formula  functional  remark  Gibbs free energy change on adsorption (harmonic) at 200 °C and 10 Pa [eV]  Gibbs free energy change on adsorption (harmonic) at 300 °C and 10 Pa [eV]  Gibbs free energy change on adsorption (harmonic) at 400 °C and 10 Pa [eV]
cyclo[C(C(CH2)(CH3))CHCHC(CH3)CHCH] adsorbate on the (10-11) surface of ruthenium  RPBE//rev-vdW-DF2  the same calculation in rev-vdW-DF2 missed its lab check on binding energies  0.00  0.33  0.66
CH3NH2 surface species on an MoSi2(112) slab (tetragonal, Si-terminated)  RPBE//rev-vdW-DF2  the same calculation in rev-vdW-DF2 missed its lab check on binding energies  0.53  0.78  1.02